Calculated properties

| formula | space group | case | method | remark | lowest formation energy of an A_B + B_A antisite defect pair [eV] |
|---|---|---|---|---|---|
| B2 CdSc | Pm-3m, no. 221 | - | r²SCAN | - | 1.43 |
| CuLaTeS | P2_1/c, no. 14 | - | r2SCAN+rVV10 | another defect is cheaper | 4.31 |
| Al6Cu6Y | Immm, no. 71 | - | r²SCAN | - | 0.27 |
| AlSr3Ge2 | Pnma, no. 62 | - | r²SCAN | - | 0.70 |
| Sc2SiSe | I4_1/amd, no. 141 | elements: metals | r²SCAN | another defect is cheaper | 7.33 |
| InCu2Y2 | P4/mbm, no. 127 | - | r²SCAN | - | 1.36 |
| AlRhNi | P-3m1, no. 164 | - | r²SCAN | - | -0.08 |
| ordered CdTe0.8S0.2 | P3m1, no. 156 | - | r2SCAN+rVV10 | - | 3.18 |